{"formula": "ordered Mg0.5Cd0.5S", "sg": "P-4m2", "case": "neutral vacancy on the Cd sublattice (V_{Cd}), Cd-rich limit", "xc": "r2SCAN+rVV10", "formation energy [eV]": 4.7}
{"formula": "Tl2WO4", "sg": "C2", "xc": "r2SCAN", "formation enthalpy [eV/atom]": -1.8, "measured": "Tl2WO4 (phase not stated): formation enthalpy = -1159 kJ/mol (298 K)"}
{"formula": "MgTaPt6", "sg": "Fm-3m", "xc": "r2SCAN", "K_0 [GPa]": 251}
{"formula": "Sr3Cd4Sn4", "sg": "Immm", "xc": "r2SCAN", "mean atomic volume [A^3/atom]": 28}
{"formula": "CeAu2In", "sg": "Fm-3m", "case": "neutral In vacancy", "xc": "PBEsol", "change in net magnetic moment per vacancy [Bohr magnetons]": -0.21}
{"formula": "RuIr2Si2", "sg": "P-3m1", "case": "(0001) slab", "xc": "r2SCAN", "surface energy per unit area [J/m2]": 2.2}
{"formula": "NaAg5In", "sg": "I-4m2", "xc": "r2SCAN", "calculated density [g/cm^3]": 8.10, "formation energy with respect to competing phases [meV/atom]": 16, "cohesive energy E_c [eV/atom]": 2.61, "total density of states (TDOS) at E_F [per eV per atom]": 0.23}
{"formula": "CuIn2Ga2Sb2PTe2", "sg": "I-4m2", "case": "(001) slab", "xc": "r2SCAN+rVV10", "ionization potential [eV]": 5.1}
{"formula": "cubic dinitrogen tetroxide", "xc": "r2SCAN+rVV10", "calculated density [g/cm^3]": 2.09, "formation energy with respect to competing phases [meV/atom]": -65, "cohesive energy E_c [eV/atom]": 3.73, "measured": "density = 1.979 g/cm³ (solid, 78 K)"}
{"formula": "NbSn2", "sg": "P6222", "xc": "r2SCAN", "net magnetization [Bohr magnetons per atom]": 0.0}
{"formula": "BaBeSiO4", "sg": "Cm", "case": "neutral vacancy on the O sublattice (V_{O})", "xc": "r2SCAN", "change in net magnetic moment per vacancy [Bohr magnetons]": 0.00}
{"formula": "CaPt3", "sg": "Pm-3m", "case": "(110) slab", "xc": "r2SCAN", "surface energy per unit area [J/m2]": 1.4}